| Compound | Case | Method | Remark | Molecular adsorption energy (negative if bound) [eV] |
|---|---|---|---|---|
| clean Ru(0001) surface | (1-ethyl-1,4-cyclohexadiene)(ethylbenzene)ruthenium adsorbed on a full inhibitor layer of (dimethylamino)trimethylsilane (bound by SiMe3(NMe2) → SiC5H14N* + ½ H2; 1.9 per nm²), slab cell with a surface area of 1.57 nm² | rev-vdW-DF2//r²SCAN+rVV10 | not checked against measurements | -0.66 |
| amorphous HfO2 surface with 6.7 F atoms per nm² | MoCl5 adsorbed on a full inhibitor layer of (dimethylamino)trimethylsilane (bound by SiMe3(NMe2) + F* → C2H6N* + SiC3H9F; 2.5 per nm²), less one molecule per cell,, slab cell with a surface area of 1.19 nm² | rev-vdW-DF2//r²SCAN+rVV10 | not checked against measurements; one patch of a glass that a learned potential made; the slab has a lower form | -1.29 |
| clean W(110) surface | tris(dimethylamino)silane adsorbed on a full inhibitor layer of butanethiol (bound by BuSH → C4H9S* + ½ H2; 6.1 per nm²), less one molecule per cell,, slab cell with a surface area of 1.48 nm² | rev-vdW-DF2//r²SCAN+rVV10 | not checked against measurements; the reference layer relaxed to a lower form | -0.50 |
| bare TiN(100) surface | H2 adsorbed on a full inhibitor layer of benzenethiol (bound by PhSH → C6H5S* + ½ H2; 2.8 per nm²), slab cell with a surface area of 1.78 nm² | rev-vdW-DF2//r²SCAN+rVV10 | r2SCAN+rVV10 missed its lab check on layers' densities and losses | -0.14 |
| a-SiO2 slab with 4.1 surface OH per nm² | Si(NCO)4 adsorbed on a full inhibitor layer of (dimethylamino)trimethylsilane (bound by SiMe3(NMe2) + H* → SiC3H9* + C2H7N; 2.8 per nm²), slab cell with a surface area of 1.45 nm² | r²SCAN+rVV10 | not checked against measurements; one patch of a glass that a learned potential made; the slab has a lower form | -0.79 |